Simulation summary

| compound | symmetry | case | theory | calculated band gap [eV] |
|---|---|---|---|---|
| Bi4Ti | Ibam | - | HISS+SOC | 0.00 |
| In5AlAs3Sb3 | Amm2 | - | HSE03 | 0.00 |
| HI3 | P21/m | - | sX-LDA | 1.36 |
| AlRu2Nb | P4/mmm | -1.5% biaxial strain in the (100) plane | r²SCAN | 0.00 |
| Zn2Cd3Hg3Se2Te6 | P1 | - | r²SCAN | 0.43 |
| Mn2GeAl | P4/mmm | - | HSE03 | 0.00 |
| In12NiCo3 | Amm2 | at 6 GPa | r²SCAN | 0.00 |
| C9H7As3 | P-1 | at 1 GPa | CAM-B3LYP | 3.90 |
| LaCu2AsP | Cmmm | - | MGGAC | 0.00 |
| Ga2SiO | I-42d | on the lattice of Al2SiO | GGA-PBEsol | 0.00 |
| In2IrLa | Cmcm | - | HSE06 | 0.00 |
| carbon diselenide (CSe2) | P4_2/mnm | at 4 GPa | r2SCAN0 | 2.84 |